Simulation summary

r2SCAN predicts that YSc₂Au₆ (C2/m) has a Drude plasma frequency of 3.37 eV, a Fermi-surface rms average of vF of 4.36 ×10⁵ m/s, a ρλ of 20.7 ×10⁻¹⁶ Ω m², a lowest Drude plasma frequency of 3.23 eV, a maximum plasma energy ħω_p of 3.63 eV and a resistivity scaling figure of merit ρλ for the best axis of 19.0 ×10⁻¹⁶ Ω m².
r2SCAN gives MgAu(SeO3)2 (C2/m) an electric field gradient Vzz at Mg of -1.58 ×10²¹ V/m², a η of the EFG at Mg of 0.30, a magnitude of CQ(Mg) of 7.58 MHz, a highest ν_NQR(Mg) of 2.23 MHz, an electric field gradient Vzz at Se of -35.0 ×10²¹ V/m² and a η of the EFG at Se of 0.21.
r2SCAN predicts that Ru2GaAl (P4/mmm) has a 4d-projected electron count per Ru site in the occupied bands of 7.5, a centroid of the occupied Ru 4d PDOS (EF = 0) of -2.10 eV, a 4s-projected electron count per Ga site in the occupied bands of 0.9, a centroid of the occupied Ga 4s PDOS (EF = 0) of -7.47 eV, a 4p-projected electron count per Ga site in the occupied bands of 2.0 and a centroid of the occupied Ga 4p PDOS (EF = 0) of -3.92 eV.
r2SCAN predicts that Cu5Sb2 (Ibam) has a Cu–Cu nearest-neighbor distance of 2.56 angstrom and a Cu–Sb nearest-neighbor distance of 2.69 angstrom.
r2SCAN predicts that V₂Ni₃Pd₂ (C2/m) has a 3d-projected electron count per V site in the occupied bands of 3.9, a centroid of the occupied V 3d PDOS (EF = 0) of -2.22 eV, a 3d-projected electron count per Ni site in the occupied bands of 8.8, a centroid of the occupied Ni 3d PDOS (EF = 0) of -1.95 eV, a 4d-projected electron count per Pd site in the occupied bands of 9.2 and a centroid of the occupied Pd 4d PDOS (EF = 0) of -3.91 eV.
r2SCAN gives YTaPt₂Sn₂ (Pmn2₁) a bulk/shear modulus ratio of 2.11, a P-wave velocity VP of 4.38 km/s, a shear sound velocity of 2.36 km/s, a vm of 2.64 km/s, a θD of 280 K and a minimum lattice thermal conductivity κ_min of 0.65 W/m-K.
r2SCAN+SOC gives Ca3N2 (Ia-3) a valence-band spin splitting Δv of 0.00 meV, a valence-band spin-splitting constant of 0.00 eV Å, a spin splitting ΔCB of 0.00 meV and a conduction band spin splitting parameter αc of 0.00 eV Å.
r2SCAN+rVV10 gives Ba₄S₃ (R3̄m) a Bader partial charge averaged over Ba sites of 1.25 e and a Bader partial charge averaged over S sites of -1.50 e.